Computed values

1. uncharged 180° domain wall in an SnS-type monolayer of SnS, at +4% strain along the armchair axis with the other axis held, started between two rows, two walls per 6 cells: r2SCAN+rVV10 (remark: not checked against measurements; the wall may be at a saddle, and functionals differ widely) wall energy (negative if stripes are preferred) 77.79 meV/Å, peak polar displacement between the walls as a share of the uniform layer's 1.02